First-principles data

Q: What does DFT (r2SCAN) give for ordered Si<sub>0.5</sub>Ge<sub>0.25</sub>Sn<sub>0.25</sub> (P3m1, #156) (at p = 4 GPa) (remark: without LO-TO splitting)?
A: The highest phonon wavenumber at q = 0 (without LO–TO splitting) is 484 1/cm.

Q: What does GW (G0W0@PBEsol) give for ordered Hf<sub>0.75</sub>Zr<sub>0.25</sub>O<sub>2</sub> (Amm2, #38)?
A: The computed band gap E<sub>g</sub> is 6.04 eV.

Q: What does DFT (PBE) give for CCr<sub>2</sub>N (P4/mmm, #123) (remark: not the ground state)?
A: The min. optical phonon freq. at Γ (imag. as negative) is 104.0 1/cm.

Q: What does PBE0 give for AgCl<sub>2</sub>Na (P-3m1, #164) (remark: doubtful: it includes the strain energy of another functional's geometry)?
A: The total energy with respect to the P3m1-ordered phase is -0.791 meV per atom.